Simulation summary

Within DFT (LDA), an ultrathin sheet of α-PbO (1L) is found to have a cleavage energy E_cl of 0.34 J m⁻².

A N_{O} center (site 2 of 8) in ordered Hf0.25Ti0.75O2 (#8) (with 4.17% nitrogen) was studied in DFT-r2SCAN, where its net magnetic moment of the simulation cell (spin only) equals 1 Bohr magnetons and its largest single-site spin moment (m_max) equals 0.556 Bohr magnetons.

Within DFT (LDA), the (11-20) surface of K4ZnP2 (R-3m) (5.7 Å film) (remark: doubtful: it includes the strain energy of another functional's geometry) is found to have a γ_surf of 0.28 J m⁻².

In experiments on ZnSe (F-43m), the surface energy is 0.6 J/m² ((110) face, fracture energy, fracture experiments). The (10-10) surface of wurtzite ZnSe (#186) (6.9 Å slab) was studied in SevenNet-0 (machine-learned potential), where its γ_surf equals 0.30 J m⁻².

Within DFT-PBEsol, a Cd_{Cu} center in Au3Cu (#123) (substitution level 1/8) is found to have an average DOS within approximately ±0.4 eV of the Fermi level of 0.291 states/eV per atom.

Within PBEsol+D3, InGaAlAs3 (#44) (remark: doubtful: it includes the strain energy of another functional's geometry) is found to have a ΔE_f of -0.30 eV atom⁻¹.

HfZrGa (#46) was studied in DFT-r2SCAN, where its mean separation ⟨d⟩ between hafnium and its 5 closest neighbors equals 2.875 Å.

Within r2SCAN+rVV10, the (001) surface of LaMnSi2 (#63) (8.0 Å slab) is found to have a magnetic moment of 0.73 μB per atom.

Within DFT-PBEsol, Mn substituting for Ru in Ru2CoNiAl4 (R-3m) (1 in 8) is found to have a cell length a of 4.107 Å, a c lattice constant of 20.10 Å, an average bond length at the dopant site (8 nearest neighbors) of 2.473 Å and a relative change in mean atomic volume of -0.730 %.

Within WC, a sheet of Pb4SSe2Te (Cm) (1 layer) (remark: doubtful) is found to have an ionization potential (IP) of 4.54 eV.

Within RPBE, a neutral Cu_{i} center in ordered MoS0.25Te1.75 (#156) (36-atom supercell) (remark: doubtful) is found to have a net magnetic moment of the simulation cell (spin only) of 0.352 Bohr magnetons and a largest single-site spin moment (m_max) of 0.171 Bohr magnetons.

Within r2SCAN+D4, ordered In0.75Ga0.25Te0.5Se0.5 (#8) is found to have a calculated smallest valence-to-conduction band gap at the same k-point of 0.314 eV.

ordered CdS0.25Se0.75 (#8) was studied in SevenNet-l3i5 (machine-learned potential), where its volume per atom equals 29.0 Å3/atom.

Within DFT-PBE, a (110) slab of InAs (with a thickness of about 13 Å) is found to have a calculated smallest valence-to-conduction band gap at the same k-point of 0.491 eV.

Within PET-MAD-S 1.6 (machine-learned potential), the (010) surface of CdBiS2Br (#12) (6.0 Å slab) is found to have a γ_surf of 0.58 J m⁻².

Within DFT-PBE, the (001) surface of La2CdSnO6 (#14) (12.0 Å slab) is found to have a calculated smallest valence-to-conduction band gap at the same k-point of 1.793 eV.

The (110) surface of FeCu3 (#123) (7.2 Å slab) was studied in DFT-PBE, where its electron work function equals 4.42 eV.

Measurements on the (110) surface of InP (F-43m) find a surface energy of 0.86 J/m² (single crystal, (110) face, indentation bend fracture). The (110) surface of InP (12.4 Å slab) was studied in DFT (LDA), where its γ_surf equals 0.79 J m⁻².

Ba2ZnBi2 (#72) was studied in HSE06+D3(BJ), where its calculated electronic band gap equals 0.51 eV.

N substituting for C (site 6 of 6) in TiSiC2 (P3m1) (1 in 24) was studied in HSE06+D3(BJ) (remark: doubtful), where its net magnetic moment of the simulation cell (spin only) equals 1 Bohr magnetons.

A neutral V_{Ti} center in TiS2 (#141) (24-atom supercell) was studied in DFT-PBEsol, where its mean radial displacement of the defect's first coordination shell (positive outward) equals 0.037 Å and its max. displacement of host atoms equals 0.428 Å.

Within HSE06@PBE, the (110) surface of chalcopyrite MgSnAs2 (4.3 Å slab) is found to have a calculated electronic band gap of 1.94 eV.

Within PET-MAD-S 1.6 (machine-learned potential), Cd substituting for In (next to 1 P and 3 Sb) in In3PSb2 (P3m1) (1 in 12) is found to have a ΔE_sub of 0.50 eV.

A neutral V_{Ti} center in Ti3O (#163) (Ti-rich limit, 48-atom supercell) was studied in r2SCAN+rVV10, where its energy of formation equals 3.13 eV.

Within PET-MAD-S 1.6 (machine-learned potential), Pd substituting for Cu in LaCu2In (Fm-3m) (1 in 16) is found to have a ΔE_sub of -0.88 eV.

Within DFT-PBEsol, an Al_{Si} center (site 4 of 9) in ordered Ge0.4375Si0.5625 (#156) (substitution level 1/27) is found to have a calculated energy separation between the highest filled and lowest empty states of 0.000 eV.

Within DFT (LDA), the (100) surface of NiAl2 (#12) (12.6 Å slab) (remark: doubtful: it includes the strain energy of another functional's geometry) is found to have a γ_surf of 1.81 J m⁻².

In the lab, ZrC (Fm-3m) shows a mean surface energy of 0.9 J/m². The (001) surface of B1 ZrC (14.0 Å slab) was studied in DFT-PBEsol, where its γ_surf equals 1.81 J m⁻².

Within r2SCAN+rVV10, an ultrathin sheet of ordered MoS1.5Se0.5 (#11) (1L) is found to have a cleavage energy E_cl of 0.36 J m⁻².

Within DFT-r2SCAN, the (010) surface of Sr3Fe2O5 (Immm) (7.6 Å film) (remark: doubtful: it includes the strain energy of another functional's geometry) is found to have a γ_surf of 0.89 J m⁻².

BaSnF4 (P4/nmm) was studied in r2SCAN+D3(BJ) (remark: doubtful: it includes the strain energy of another functional's geometry), where its ΔE_f equals -3.40 eV atom⁻¹.

Within DFT-PBEsol, a neutral Cu_{i} center in ordered Si0.25Ge0.75 (#115) (Si-rich limit, 32-atom supercell) is found to have an energy of formation of 1.68 eV.